Computed values

We ran hybrid DFT (HSE06) on a Zr atom (bonded to 8 O at 2.05 to 2.48 Å; 2.1 Å into the amorphous Hf0.5Zr0.5O2 from the interface) in a stack of amorphous Hf0.5Zr0.5O2 on amorphous SiO2 (remark: one small model of the interface) and found that its ground-state Zr partial charge from intrinsic atomic orbitals is 1.62 e.